At the r2SCAN meta-GGA level, perovskite LuCrO$_{3}$ (remark: not the ground state) shows a maximum local spin moment of 2.419 μ_B. As measured, LuCrO3 (Pnma) has an ordered moment of 2.5 μB (orthorhombic perovskite, for Cr, neutron diffraction).
According to r2SCAN+D3(BJ), WSSe (R3m) has a formation energy from the elements of -0.8 eV/atom.
At the PBEsol0 level, NaYAsBr (No. 160) (at 8 GPa) shows a calculated band gap E$_{g}$ of 2.8 eV.
At the DFT (PBEsol) level, rocksalt CeO (-1.5% biaxial strain in (111), no Poisson relaxation) (remark: doubtful) shows a density of states N(E) averaged over approximately E$_{F}$ ± 0.2 eV of 1.158 states/eV per atom.